Computed values

Calculations on a surface Hf atom (bonded to 6 O, and to O of the adsorbate; 1.1 Å below the adsorbate-free surface's top heavy atom) beside intact adsorbed H2O on bare (001) surface of monoclinic HfO₂ (at a coverage of 0.95/nm²) with PBEsol ΔSCF on r2SCAN+rVV10 geometries (remark: its lab check passed, but had no case like this; the surface is metastable, as it has a lower form; at best metastable, as a reacted form is lower; less sure for a transition metal in a compound) yield a Hf 4f7/2 relative binding energy (substrate line set to zero) of 0.14 eV.